Calculated properties

With PET-OMat-S (machine-learned potential), we obtain for BiSc3In2N6 [#156] a second-order elastic constant C44 of 92.08 GPa, a Poisson's ratio (Voigt–Reuss–Hill average) of 0.248, a polycrystalline longitudinal elastic wave velocity v_l of 6.573 km s⁻¹, a transverse acoustic velocity v_T in polycrystalline form of 3.804 km s⁻¹ and a Debye temperature from elastic constants of 536.2 K. With SevenNet-0 (machine-learned potential), we obtain for KSrTi2O6 [#123] a second-order elastic constant C44 of 70.54 GPa, a Poisson's ratio (Voigt–Reuss–Hill average) of 0.293, a polycrystalline longitudinal elastic wave velocity v_l of 7.841 km s⁻¹, a transverse acoustic velocity v_T in polycrystalline form of 4.245 km s⁻¹ and a Debye temperature from elastic constants of 610.2 K. Calculations on Zr2RuZn [#123] with PET-OMat-S (machine-learned potential) yield a second-order elastic constant C44 of 45.86 GPa, a Poisson's ratio (Voigt–Reuss–Hill average) of 0.332, a polycrystalline longitudinal elastic wave velocity v_l of 4.932 km s⁻¹, a transverse acoustic velocity v_T in polycrystalline form of 2.472 km s⁻¹ and a Debye temperature from elastic constants of 314.4 K. Calculations on In5AlAs2Sb4 [P3m1] with DFT-PBEsol yield a second-order elastic constant C44 of 20.33 GPa, a Poisson's ratio (Voigt–Reuss–Hill average) of 0.297, a Vickers hardness H_V from an empirical formula of 3.397 GPa, a polycrystalline longitudinal elastic wave velocity v_l of 3.783 km s⁻¹, a transverse acoustic velocity v_T in polycrystalline form of 2.034 km s⁻¹ and a Debye temperature from elastic constants of 214.1 K. Calculations on Rb2CaF4 [#139] with PET-MAD-S 1.6 (machine-learned potential) yield a second-order elastic constant C44 of 14.09 GPa, a Poisson's ratio (Voigt–Reuss–Hill average) of 0.285, a polycrystalline longitudinal elastic wave velocity v_l of 4.451 km s⁻¹, a transverse acoustic velocity v_T in polycrystalline form of 2.441 km s⁻¹ and a Debye temperature from elastic constants of 300.4 K. Calculations on LiAlSe2 (lithium aluminum selenide) [#166] with PET-OMat-S (machine-learned potential) yield a second-order elastic constant C44 of 17.83 GPa, a Poisson's ratio (Voigt–Reuss–Hill average) of 0.249, a polycrystalline longitudinal elastic wave velocity v_l of 4.545 km s⁻¹, a transverse acoustic velocity v_T in polycrystalline form of 2.627 km s⁻¹ and a Debye temperature from elastic constants of 325.0 K. Calculations on TiAg5 [#123] with MACE-MPA-0 (machine-learned potential) yield a second-order elastic constant C44 of 42.70 GPa, a Poisson's ratio (Voigt–Reuss–Hill average) of 0.365, a polycrystalline longitudinal elastic wave velocity v_l of 3.641 km s⁻¹, a transverse acoustic velocity v_T in polycrystalline form of 1.679 km s⁻¹ and a Debye temperature from elastic constants of 215.6 K. With MACE-MPA-0 (machine-learned potential), we obtain for ordered PbS0.5Se0.25Te0.25 [#160] a second-order elastic constant C44 of 31.47 GPa, a Poisson's ratio (Voigt–Reuss–Hill average) of 0.287, a polycrystalline longitudinal elastic wave velocity v_l of 3.103 km s⁻¹, a transverse acoustic velocity v_T in polycrystalline form of 1.696 km s⁻¹ and a Debye temperature from elastic constants of 181.3 K. Calculations on HInSe2 [#160] with DFT-PBEsol yield a second-order elastic constant C44 of 1.08 GPa. With PET-OMat-S (machine-learned potential), we obtain for Ni5GeGa [#123] a second-order elastic constant C44 of 96.53 GPa, a Poisson's ratio (Voigt–Reuss–Hill average) of 0.342, a polycrystalline longitudinal elastic wave velocity v_l of 5.283 km s⁻¹, a transverse acoustic velocity v_T in polycrystalline form of 2.591 km s⁻¹ and a Debye temperature from elastic constants of 374.5 K. Calculations on Ba3FeNb2O9 [P-3m1] with MACE-MPA-0 (machine-learned potential) yield a second-order elastic constant C44 of 17.30 GPa, a Poisson's ratio (Voigt–Reuss–Hill average) of 0.415, a polycrystalline longitudinal elastic wave velocity v_l of 4.885 km s⁻¹, a transverse acoustic velocity v_T in polycrystalline form of 1.859 km s⁻¹ and a Debye temperature from elastic constants of 257.3 K. Calculations on BaPdZnAl [#160] with PET-OMat-S (machine-learned potential) yield a second-order elastic constant C44 of 8.94 GPa, a Poisson's ratio (Voigt–Reuss–Hill average) of 0.350, a polycrystalline longitudinal elastic wave velocity v_l of 3.523 km s⁻¹, a transverse acoustic velocity v_T in polycrystalline form of 1.691 km s⁻¹ and a Debye temperature from elastic constants of 192.9 K. With SevenNet-l3i5 (machine-learned potential), we obtain for SrTaPt [#129] (remark: doubtful: it relaxed to a cell whose proportions differ from the given one's by over 8%) a second-order elastic constant C44 of 20.46 GPa, a Poisson's ratio (Voigt–Reuss–Hill average) of 0.387, a polycrystalline longitudinal elastic wave velocity v_l of 3.085 km s⁻¹, a transverse acoustic velocity v_T in polycrystalline form of 1.326 km s⁻¹ and a Debye temperature from elastic constants of 154.4 K. With PET-OMat-S (machine-learned potential), we obtain for Ti5Cr [#123] a second-order elastic constant C44 of 7.58 GPa, a Poisson's ratio (Voigt–Reuss–Hill average) of 0.438, a polycrystalline longitudinal elastic wave velocity v_l of 4.946 km s⁻¹, a transverse acoustic velocity v_T in polycrystalline form of 1.642 km s⁻¹ and a Debye temperature from elastic constants of 219.4 K. Calculations on ScZrRuCo [#216] with DFT-HSE06 (remark: doubtful: a missing or small moment may come from starting with too little spin, or none) yield a second-order elastic constant C44 of 82.44 GPa. Calculations on BaScAl [I4/mmm] with PET-OMAD-S (machine-learned potential) yield a second-order elastic constant C44 of 10.53 GPa, a Poisson's ratio (Voigt–Reuss–Hill average) of 0.275, a polycrystalline longitudinal elastic wave velocity v_l of 3.750 km s⁻¹, a transverse acoustic velocity v_T in polycrystalline form of 2.090 km s⁻¹ and a Debye temperature from elastic constants of 219.9 K. Calculations on ScNiSi [#189] with PET-OMat-S (machine-learned potential) yield a second-order elastic constant C44 of 91.13 GPa, a Poisson's ratio (Voigt–Reuss–Hill average) of 0.272, a polycrystalline longitudinal elastic wave velocity v_l of 6.770 km s⁻¹, a transverse acoustic velocity v_T in polycrystalline form of 3.790 km s⁻¹ and a Debye temperature from elastic constants of 513.0 K. With MACE-MPA-0 (machine-learned potential), we obtain for MgYSiGe2 [#156] a second-order elastic constant C44 of 13.96 GPa, a Poisson's ratio (Voigt–Reuss–Hill average) of 0.394, a polycrystalline longitudinal elastic wave velocity v_l of 3.962 km s⁻¹, a transverse acoustic velocity v_T in polycrystalline form of 1.659 km s⁻¹ and a Debye temperature from elastic constants of 199.5 K. Calculations on Bi2S2Se [R3m] with MACE-MPA-0+D3(BJ) (machine-learned potential) yield a second-order elastic constant C44 of 20.85 GPa and a Poisson's ratio (Voigt–Reuss–Hill average) of 0.303. With PET-OMAD-S (machine-learned potential), we obtain for LiAlS2 (lithium aluminum disulfide) [#122] a second-order elastic constant C44 of 32.55 GPa, a Poisson's ratio (Voigt–Reuss–Hill average) of 0.298, a polycrystalline longitudinal elastic wave velocity v_l of 5.977 km s⁻¹, a transverse acoustic velocity v_T in polycrystalline form of 3.208 km s⁻¹ and a Debye temperature from elastic constants of 396.0 K. With PET-OMAD-S (machine-learned potential), we obtain for CuPd2 [#139] a second-order elastic constant C44 of 89.12 GPa, a Poisson's ratio (Voigt–Reuss–Hill average) of 0.370, a polycrystalline longitudinal elastic wave velocity v_l of 4.666 km s⁻¹, a transverse acoustic velocity v_T in polycrystalline form of 2.118 km s⁻¹ and a Debye temperature from elastic constants of 298.5 K. Calculations on NaSnSb [R3m] with PET-OMat-S+D3(BJ) (machine-learned potential) yield a second-order elastic constant C44 of 13.58 GPa, a Poisson's ratio (Voigt–Reuss–Hill average) of 0.267, a polycrystalline longitudinal elastic wave velocity v_l of 3.092 km s⁻¹, a transverse acoustic velocity v_T in polycrystalline form of 1.744 km s⁻¹ and a Debye temperature from elastic constants of 185.0 K. Calculations on WPtCu [P-6m2] with PET-OMAD-S (machine-learned potential) yield a second-order elastic constant C44 of 59.69 GPa, a Poisson's ratio (Voigt–Reuss–Hill average) of 0.333, a polycrystalline longitudinal elastic wave velocity v_l of 4.721 km s⁻¹, a transverse acoustic velocity v_T in polycrystalline form of 2.363 km s⁻¹ and a Debye temperature from elastic constants of 327.9 K. Calculations on GaAl2P2As [#119] with GFN1-xTB (tight binding) yield a second-order elastic constant C44 of 45.37 GPa, a Poisson's ratio (Voigt–Reuss–Hill average) of 0.281, a Vickers hardness H_V from an empirical formula of 5.277 GPa, a polycrystalline longitudinal elastic wave velocity v_l of 5.893 km s⁻¹, a transverse acoustic velocity v_T in polycrystalline form of 3.250 km s⁻¹ and a Debye temperature from elastic constants of 386.0 K.